DFT results

- omega-WB2: DFT-r2SCAN thermal pressure at 300 K (a) 4.2 MPa/K, thermal pressure at 300 K (b) 4.2 MPa/K, thermal pressure at 300 K (c) 6.1 MPa/K